DFT results

amorphous InGaZnO4 of low density (5.53 g/cm³), O atom (bonded to 1 In, 2 Ga and 1 Zn; 3.66 Å from the defect) at an O vacancy (charge +2; the missing O was bonded to 2 In and 1 Ga; nearest metals In at 2.5 Å, Ga at 3.0 Å, In at 3.0 Å, Zn at 3.1 Å and In at 3.3 Å) by r2SCAN (remark: such values missed their lab check; a learned potential made the glass) => ¹⁷O C_Q -3.68 MHz, asymmetry ηQ of the quadrupole coupling tensor 0.77
Σ5 (210)[001] symmetric tilt GB in CsCl-type RuAl with S on Ru sites, solute coverage 2.51 atoms/nm² by r2SCAN => nearest-neighbour S–Ru spacing (minimum) 2.30 Å, nearest-neighbour S–Al spacing (minimum) 2.40 Å, normal expansion relative to the clean grain boundary -0.07 Å
first intermediate on the reaction profile for Si-O bond breaking in water with H2SO4 as the etchant (SiO2 represented by the SiF3-OSiH3 cluster), 3 further explicit waters, etchant at 1 mol/L, its parts already together, associative path; at this point: adduct by ωB97M-V/SMD//B3LYP-D4 => Wiberg bond index of the Si–O bond to the leaving group 0.67, IAO charge on the central Si atom 2.01 e, partial charge on the leaving oxygen from intrinsic atomic orbital analysis -1.01 e
rutile TiO2 with 1 Y for Ti and 1 Ta for Ti in 16 formula units, lowest arrangement found, stress-free, space group Cm by DD-PBE0 on r2SCAN+rVV10 geometries (remark: not checked against measurements; the rutile cell can't hold a distortion that may lower it) => computed energy gap 3.06 eV
amorphous Al2O3 film surface with an areal OH density of 7.2/nm², reaction [C2H3O2]* + Ru(tmm)(CO)3 → [C2H3O2]Ru(tmm)(CO)2* + CO (Ru(tmm)(CO)3 = tricarbonyl(trimethylenemethane)ruthenium) at a full inhibitor layer of acetic acid (bound by AcOH + OH* → C2H3O2* + H2O; 5.4 per nm²), cell footprint 1.11 nm², gas pressure set to 10 Pa by transition-state theory on rev-vdW-DF2//r2SCAN+rVV10 (remark: not checked against measurements; an unconfirmed saddle; one patch of a glass that a learned potential made; the reference layer relaxed to a lower form; the slab has a lower form; with estimated vibrations) => Arrhenius activation energy of the reaction from the adsorbed state at 250 °C 1.69 eV, base-10 logarithm of the unimolecular rate constant from the adsorbed state in s⁻¹ at 250 °C -4.3, log10(k_−1/s⁻¹) for the reverse step at 250 °C 6.0, log10 γ (γ = reaction probability per collision) at 250 °C -18.8
CoSi2 in Fm-3m, free-standing 3.07 nm thick (111) film, 30 atomic layers, both faces Si-terminated and cut 0.77 Å above the next Co layer, 300 K, current along [1-21] by r2SCAN (remark: not checked against measurements) => G_ball/W 30.1 G₀/nm, Sharvin conductance per unit area 0.761 ×10¹⁵ S/m², area-normalized ballistic conductance relative to bulk 0.938, bulk-normalized conductivity (CRTA, same τ as bulk) 0.784
GaN (gallium(III) nitride), (V_N–V_Ga) defect complex, charge 0, atom: Ga with 3 N at 1.86 to 1.88 Å, 2.3 Å from the defect by HSE06 ΔSCF on r2SCAN geometries (remark: such values missed their lab check, which had only other elements) => Ga 2p BE shift vs. pristine crystal 1.17 eV
amorphous In-Zn-O with In:Zn = 1:5, O atom (bonded to 1 In and 3 Zn at 1.93 to 2.12 Å), quenched sample no. 2, free of defects by r2SCAN (remark: such values missed their lab check; a learned potential made the glass) => ¹⁷O C_Q -1.22 MHz, asymmetry ηQ of the quadrupole coupling tensor 0.41
parallel-oriented BN bilayer during a lateral shift of its top layer from Ab Bc to Ab Ca stacking, -1% in-plane biaxial strain, sites labeled bottom to top, uppercase for anions and lowercase for cations by LDA (remark: not checked against measurements) => γDW (shear, Frenkel-Kontorova) 0.738 eV/nm, EDW (tensile wall, FK model) 1.216 eV/nm, tensile domain wall thickness in the FK model 10.94 nm
β-Ga2O3 in C2/m, C on O's site, on the 4i site with 3 Ga neighbours at a mean 1.87 Å by DD-RSH-CAM => nearest-neighbour C–O distance, charge state +4 1.23 Å, off-centre displacement of the C atom at charge +4 1.60 Å, nearest-neighbour C–O distance, charge state +2 1.24 Å, off-centre displacement of the C atom at charge +2 1.06 Å, nearest-neighbour C–O distance, charge state 0 1.56 Å, off-centre displacement of the C atom at charge 0 0.62 Å
Ir2/Si0.5Ge0.5(100)-(2×1):H (one H per surface dimer atom), lowest-energy structure found, surface reactions included by r2SCAN+rVV10 (remark: it reacts with the surface, and a lower structure may well be missing) => r_min(Ir-Ir) within the cluster 2.99 Å, shortest distance to a surface H atom 1.61 Å, Q_Bader of the cluster -2.68 e, Hirshfeld-partitioned net spin moment on the supported cluster 0.0 μ_B, cluster–support adhesion energy, E_adh (gas-phase cluster fixed in the adsorbed geometry as reference, positive for binding) 10.66 eV
(31-40) 180° domain wall in wurtzite AlP, IDB* inversion domain boundary, kinks every 3½ unit cells, wall step by motion of these kinks, biaxial strain of -3% normal to the c axis by HSE06 on r2SCAN+rVV10 geometries (remark: not checked against measurements; small changes of the gap are unreliable) => computed energy gap (of a single domain, on the supercell's k-mesh) 2.54 eV, computed energy gap (with the walls, on the supercell's k-mesh) 2.59 eV, VBM position relative to the single-domain VBM -0.03 eV, Ec − Ec(single domain) 0.02 eV
CF3(a) → CF2(a) + F(a) on the Rh(211) facet by optB88-vdW//rev-vdW-DF2 (remark: the same calculation in rev-vdW-DF2 missed its lab check) => Ea from the adsorbed reactant 0.20 eV
Ga dangling bond back-bonded to three As atoms near the HfO2/GaAs(110) interface, 1.0 Å into the GaAs from interface 2, the lower (110) face of GaAs against HfO2, total charge +1, reaction: Ga-H + H on an anion → bare Ga + H2 by r2SCAN (remark: one path at one site in one model; the reactants have a lower arrangement; not checked against measurements) => barrier for the forward reaction 0.04 eV, reaction energy -0.46 eV
F-terminated amorphous HfO2 (6.7 F nm⁻²), reaction F* + aniline → NHPh* + HF, cell footprint 1.19 nm², gas pressure set to 10 Pa by transition-state theory on rev-vdW-DF2//r2SCAN+rVV10 (remark: this method missed its lab check on sticking probabilities; includes a rearrangement of the surface; one patch of a glass that a learned potential made; the slab has a lower form) => Arrhenius activation energy of the reaction from the adsorbed state at 250 °C 2.13 eV, base-10 logarithm of the unimolecular rate constant from the adsorbed state in s⁻¹ at 250 °C -8.0
amorphous Ga-Zn-O with Ga:Zn = 1:5, Zn atom (neighbours O at 1.96, 2.03 and 2.06 Å; nearest metal Zn at 2.55 Å; 4.14 Å from the defect) at an O vacancy holding one H (charge 0; as H on metal; the missing O was bonded to 1 Ga and 2 Zn; nearest metals Ga at 1.6 Å, Zn at 2.1 Å, Zn at 2.9 Å, Zn at 3.1 Å and Zn at 3.5 Å) by LAK on r2SCAN geometries (remark: not checked against measurements; a learned potential made the glass; the isotropic part lacks core polarization; this form is never the stable one in HSE06) => zinc-67 isotropic hyperfine constant 247 MHz, principal value of A(⁶⁷Zn) with the smallest magnitude 234 MHz, principal ⁶⁷Zn hyperfine coupling constant of intermediate magnitude 237 MHz, principal ⁶⁷Zn HFCC (largest in magnitude) 269 MHz
Cu2O(100) slab with 5.6 bridge-bonded OH per nm² (native Cu oxide model), reaction [C2H3O2]* + Ru(EtCp)2 → EtCp* + [C2H3O2]Ru(EtCp)* (Ru(EtCp)2 = bis(ethylcyclopentadienyl)ruthenium) at a full inhibitor layer of acetic acid (bound by AcOH + OH* → C2H3O2* + H2O; 5.6 per nm²), less one molecule per cell,, cell footprint 1.43 nm², gas pressure set to 10 Pa by transition-state theory on HSE06-D3(BJ)//r2SCAN+rVV10 (remark: not checked against measurements; from a constrained structure, not a true saddle; the constraint may raise the top; with estimated vibrations) => base-10 logarithm of the unimolecular rate constant from the adsorbed state in s⁻¹ at 250 °C -23.9
gas-phase dissociative electron attachment e⁻ + WMe3 → WMe2 + CH3⁻ by r2SCAN-D4//ωB97X-D3(BJ) (remark: not checked against measurements) => thermochemical threshold at 0 K 3.00 eV
Al substituting for Ti in a TiN(001)/monoclinic HfO2(010)/TiN(001) stack, topmost electrode plane facing the oxide at interface 1, 5 N + 1 O ligands, Ns = 9.4×10¹³ cm⁻² by LAK (remark: one site in one model; only its sign was checked against measurements) => change in the barrier to electrons at the gate electrode (positive when the effective work function goes up) -0.01 eV
first intermediate in the aqueous cleavage of the Si-Sn bond of SiF3-SnH3 (a cluster model of SiGeSn) by water, 3 further explicit waters, in pure water, associative path; at this point: adduct by ωB97M-V/SMD//B3LYP-D4 => Wiberg bond index of the Si–Sn bond to the leaving group 0.89, IAO charge on the central Si atom 1.61 e, partial charge on the leaving tin from intrinsic atomic orbital analysis 0.41 e, Wiberg bond order (WBO) of the new silicon–oxygen bond 0.39
gaseous MoCp(OH), name: (cyclopentadienyl)(hydroxo)molybdenum by B2GP-PLYP-D3(BJ)//ωB97X-D3(BJ) (remark: the singlet is spin-contaminated, so the true gap is probably about twice this) => ΔE(triplet → singlet) excluding zero-point energy 0.23 eV
amorphous Ta2O5 film surface with an areal OH density of 4.7/nm², HfCl4 adsorbed on a full inhibitor layer of butylphosphonic acid (bound by BuPO3H2 + OH* → PC4H10O3* + H2O; 4.7 per nm²), less one molecule per cell,, cell footprint 1.27 nm², gas pressure set to 10 Pa by transition-state theory on ωB97M-V//r2SCAN+rVV10 (remark: not checked against measurements; one patch of a glass that a learned potential made; the reference layer relaxed to a lower form; the slab has a lower form; with estimated vibrations) => log10 of the equilibrium fractional coverage of the molecular (non-dissociated) precursor state at 250 °C, ignoring its reactions 0.0
a Si vacancy near the interface of pseudomorphic Si0.5Ge0.5 on Si(001), 4.9 Å into the Si0.5Ge0.5 from interface 1, at a site bonded to 2 Ge + 2 Si by HSE06 (remark: one site in one model; this method missed its lab check) => E(-1/-2) − EV, with EV of Si 1.11 eV, EC − Et (-1/-2, Si) 0.01 eV
(101) surface of α-cristobalite SiO2 with a single-silanol density of 4.9 nm⁻², etch step (*O)3Si(CF3) + HF(g) → (*O)2SiF(CF3) + *OH (HF breaking the Si-O back bond), A_cell = 1.63 nm² by transition-state theory on RPBE//r2SCAN+rVV10 (remark: r2SCAN+rVV10 missed its lab check on barriers) => log10 of the forward rate per vacant site (s⁻¹) from the gas at a reactant partial pressure of 1 Torr and 25 °C -18.8, log10 of the forward rate per vacant site (s⁻¹) from the gas at a reactant partial pressure of 1 Torr and 250 °C -9.7, log10 of the forward rate per vacant site (s⁻¹) from the gas at a reactant partial pressure of 1 Torr and 600 °C -4.9, log₁₀ of the surface reaction rate constant k (s⁻¹) from the adsorbed state at 25 °C -12.0, log₁₀ of the surface reaction rate constant k (s⁻¹) from the adsorbed state at 250 °C -1.6
gas-phase dissociation ZnMe(SiMe3)⁺ → Zn(SiMe3)⁺ + CH3 by ωB97M-V//ωB97X-D3(BJ) (remark: not checked against measurements) => 0 K dissociation energy 1.14 eV
initially bare anatase TiO2(101), after replacing 5.2 O per nm² by S, reaction O(surface) + 1/2 S2(g) → S(surface) + 1/2 O2(g), 1.16 nm² cell by RPBE//r2SCAN+rVV10 (remark: not checked against measurements) => avg. reaction energy, zero to current coverage 1.99 eV
WGe2 in Pnma, r2SCAN structure, axes b < a < c by r2SCAN + Boltzmann transport with a constant relaxation time (remark: this method missed its lab check on Hall coefficients for a constant mean free path; a component's sign depends on the scattering that is assumed) => low-field Hall coefficient R0 for H ∥ a at T = 295 K -0.334 ×10⁻¹⁰ m³/C, ordinary RH (B ∥ b, B → 0, 295 K) -68.9 ×10⁻¹⁰ m³/C, low-field ordinary Hall coefficient RH at 295 K for B ∥ c -38.4 ×10⁻¹⁰ m³/C, ordinary ⟨RH⟩ (295 K, B → 0, orientation average) -35.9 ×10⁻¹⁰ m³/C
H loss from Si3H8* to give SiH3SiH2SiH2* and H* on Si-terminated C49-TiSi2(021) (a axis shortest, b axis longest) by r2SCAN+rVV10//rev-vdW-DF2 (remark: the same calculation in rev-vdW-DF2 missed its lab check; an adsorbate has partly split; the barrier may be too low, as DFT didn't follow the whole path) => Ea from the adsorbed reactant 0.24 eV
the transition state of the gas-phase protolysis WCl6 + CH3OH → W(CH3O)Cl5 + HCl, singlet path by ωB97X-V => magnitude of the imaginary wavenumber 718 cm-1, Hirshfeld fragment charge (first reactant) -0.09 e
SiO2 film on the Si(110) substrate, Si atom (bonded to 3 Si at 2.35 to 2.40 Å; 2.2 Å from the defect's centre; 4.6 Å into the Si from the interface) at a Si vacancy (charge -1; spin moment 1 μB; 4.8 Å into the Si from the interface) in a stack by HSE06 ΔSCF (remark: atoms' shifts narrowly missed their lab check; one small model of the interface; the mean of any spin-split line; includes a move of the unpaired electrons, which photoemission may not show; the frozen core made Si's shifts 12% too large in test molecules) => Si 2p binding energy shift with respect to the average in the interior of defect-free silicon -0.92 eV
gas-phase electron-impact dissociative ionization GeBrI3 + e⁻ → I⁺ + GeBrI2 + 2e⁻ by PBE0-D3(BJ)//ωB97X-D3(BJ) (remark: not checked against measurements) => thermochemical threshold at 0 K 12.68 eV
vitreous Si3N4, reaction Si-N + HF → Si-F + H-N of one molecule with one Si-N bond, one bond chosen for a low-lying TS, d(Si–N) = 1.78 Å, ∠Si–N–Si = 116° and 125° from this bond, 4 N on the attacked Si, 3 Si on the leaving N by r2SCAN+rVV10 (remark: not checked against measurements; a learned potential made the glass) => relative energy ΔE of the reactant complex (free gas + empty glass = 0) 0.09 eV